DFT results

According to PBEsol, Sr3CaO4 (Cmmm) has a lowest zone-centre optic mode frequency (negative when imaginary) of 107.9 cm⁻¹, an average high-frequency dielectric constant of 3.879, an orientation-averaged phonon thermal conductivity at 300 K of 6.228 W/(m K), an average κL at 300 K (isotopically pure) of 6.242 W/(m K) and a n∞ (orientational average) of 1.970.
At the r2SCAN level, Sc2ZrN3 (P-3m1, No. 164) shows a ρab (phonon-limited, 300 K) of 15.27 micro-ohm cm, an e-ph resistivity at 300 K (I ∥ c) of 31.10 micro-ohm cm, a total EPC strength λ of 0.396 and an average distance an electron travels between collisions at 300 K of 9.544 nm.
According to r2SCAN, HfZrRuN3 (P3m1, No. 156) has a density of states N(E) averaged over approximately EF ± 0.2 eV of 0.343 states/eV per atom, a polarization-averaged intraband plasma energy of 4.726 eV, an ωp (basal plane) of 4.653 eV, a c-axis Drude plasma frequency of 4.870 eV, a mean ρ0 × λ over crystal directions of 12.10 10⁻¹⁶ Ω m² and an in-plane ρλ product of 12.91 10⁻¹⁶ Ω m².
At the MACE-MPA-0 (machine-learned potential) level, Au3ZnGa2 (P4/mmm, No. 123) shows a lowest zone-centre optic mode frequency (negative when imaginary) of 19.92 cm⁻¹.
At the PBEsol level, NaCd2InSe3S (Cm, No. 8) (remark: doubtful) shows an ε(0) of 10.
According to EAM (force field), AgCu8 (I4/mmm, No. 139) ((001) plane strained biaxially by +1.6%) has a volume per atom of 13 Å³/atom.
At the PBEsol level, MgZr2Ti (P4/mmm, No. 123) (remark: without LO-TO splitting) shows a highest Γ-point phonon frequency of 252 cm⁻¹.
According to r2SCAN, CdZn3S2Te2 (R3m) has a formation energy from the elements of -0.7 eV/atom.